Simulation summary

amorphous InGaZnO4 of low density (4.75 g/cm³), O atom (bonded to 1 In, 1 Ga and 1 Zn at 1.84 to 2.12 Å), defect-free, quenched sample 8 by LAK on r²SCAN geometries (remark: such values missed their lab check; a learned potential made the glass) -> quadrupole coupling C_Q of ¹⁷O -3.79 MHz
SiOCH, modeled as methylated amorphous SiO2 with 2.8 Si-CH3 and 1.4 OH per nm², bis(diethylamino)silane adsorbed, simulation cell cross-section 1.45 nm² by optB88-vdW//r²SCAN+rVV10 (remark: not checked against measurements; one patch of a glass that a learned potential made; the slab may have a lower form) -> molecular adsorption energy (negative if bound) -1.29 eV